## Cs₂CaZn₂S₄ (No. 12)
hybrid DFT (HSE06) results
a: 15.60 Å
lattice constant b: 4.062 Å
c: 8.096 Å
density: 3.855 g cm⁻³
mean nearest-neighbor separation: 2.651 Å
interaxial angle β in the conventional cell: 108.5 deg

## copper gallium telluride (No. 43)
DFT (r2SCAN) results
a: 8.534 Å
lattice constant b: 8.538 Å
c: 12.01 Å
density: 5.899 g cm⁻³
mean nearest-neighbor separation: 2.589 Å
average distance d_avg from Ga to the 4 nearest atoms: 2.648 Å
expt.: CuGaTe2 (chalcopyrite, I-42d): density = 5.99 g/cm³

## Ba₄PdCuZn₂ (No. 187)
DFT (r2SCAN) results
a: 4.544 Å
c: 17.12 Å

## Ba₅In₂Sn (No. 69), As atom occupying a Sn lattice site (As_{Sn}), 1 out of 4
DFT (r2SCAN) results
a: 12.64 Å
lattice constant b: 12.67 Å
c: 17.41 Å
⟨d⟩ from the doped site to its 8 NNs: 3.599 Å
atomic volume change ΔΩ/Ω_0: -2.005 %